First-principles data

When a Σ3(111) grain boundary in Cu with its roomy atom taken out and S for its tight atom, in a 3-fold cell is calculated with r2SCAN, the segregation energy per defect is -0.229 eV, the boundary energy is 0.722 J/m², the excess volume is 1.43 Å and the specific resistance is 1.138 fΩ m².
We ran PET-MAD (a learned potential) on a Σ13(134) grain boundary in Mo with C in hole 3 and C for its roomy atom and its tight atom taken out and found that its segregation energy per defect is -1.60 eV, its boundary energy is 0.37 J/m² and its excess volume is 0.406 Å.
When a Σ3(112) grain boundary in Cu with S at interstitial site 1, O at interstitial site 2 and substitutional O at the tight site is calculated with r2SCAN, the segregation energy per defect is -0.73 eV, the boundary energy is -1.55 J/m², the excess volume is 2.05 Å and the specific resistance is 1.879 fΩ m².
When a Σ5(310) grain boundary in Cu, second form, with C in hole 3 and S for its tight atom is calculated with PET-MAD (a learned potential), the segregation energy per defect is -0.52 eV, the boundary energy is 0.45 J/m² and the excess volume is 1.34 Å.
We ran r²SCAN (our DFT code, on a learned potential's structure, grain ang: 16, mesh ang: 32, relaxed ang: 12) on a (20-23) grain boundary in Ru with O in hole 3 and found that its segregation energy per defect is -1.07 eV.
We ran r2SCAN on a (11-23) grain boundary in Ru with interstitial C at site 2 and found that its segregation energy per defect is -1.41 eV and its excess volume is 0.410 Å.
When a (10-12) grain boundary in Ru with interstitial S at site 2 is calculated with r²SCAN (VASP, on a learned potential's structure, grain ang: 15, mesh ang: 45, relaxed ang: 10), the segregation energy per defect is -1.55 eV.
We ran r2SCAN on a Σ = 11 (113) boundary in rhodium containing one B interstitial at position 1 and one H interstitial at position 2 and found that its segregation energy per defect is -0.41 eV, its boundary energy is -0.59 J/m², its excess volume is 0.661 Å and its specific resistance is 0.414 fΩ m².
When the Σ13(510) Cu GB (variant 2) with C_Cu at the tight site is calculated with r2SCAN, the segregation energy per defect is -0.96 eV, the boundary energy is 0.59 J/m², the excess volume is 0.417 Å and the specific resistance is 0.405 fΩ m².
When a Σ17(223) grain boundary in Ir with C in hole 3 and N for its roomy atom and P for its tight atom is calculated with r²SCAN (VASP, on a learned potential's structure, mesh ang: 32), the segregation energy per defect is -0.65 eV.
We ran r2SCAN on the W Σ3(112) GB with interstitial O at site 1 and found that its segregation energy per defect is -1.81 eV and its excess volume is 0.561 Å.
We ran r2SCAN on the Σ5(310) symmetric tilt grain boundary in Mo with S on the large-volume substitutional site and found that its segregation energy per defect is -2.44 eV, its boundary energy is -0.65 J/m² and its excess volume is 1.07 Å.
When a Σ3(111) grain boundary in Ir with O in hole 2 is calculated with LDA (VASP, on a learned potential's structure, mesh ang: 32, spin orbit: True), the segregation energy per defect is -1.58 eV.
We ran PET-MAD (a learned potential) on the Rh Σ3(111) GB with interstitial S at site 1 and found that its segregation energy per defect is -0.25 eV and its excess volume is 1.59 Å.
We ran r²SCAN (VASP, on a learned potential's structure, coarse mesh, spin orbit: True) on the W Σ3(112) GB with interstitial H (site 3) and substitutional P (small-volume site) and found that its segregation energy per defect is -0.52 eV and its boundary energy is -0.55 J/m².
When a Σ9(221) grain boundary in Co with C at interstitial sites 1 and 3 is calculated with r²SCAN (our DFT code, mesh ang: 32), the segregation energy per defect is -0.53 eV and the boundary energy is 0.4 J/m².